{"formula": "H at an interstitial site in amorphous Sn-Zn oxide (Sn:Zn = 1:1 at. ratio)", "case": "mean of 5 sites, each with 2 Zn nearest neighbours", "xc": "DFT-HSE06", "remark": "a learned potential made the glass; probably too shallow; leaves out levels buried in the valence band", "filled H KS level vs. CBM, -1 charge state [eV]": -1.68}